DFT-r2SCAN predicts that hexagonal WFeN2 (P-6m2) has a bulk modulus K of 302 GPa.
an optimally tuned hybrid (PBE-based) predicts that cubic Al2HgS4 (Fd-3m) has a short-range HFX fraction αSR (tuned) of 29.9 % and a spread of the Wannier function used for tuning of 2.05 Å².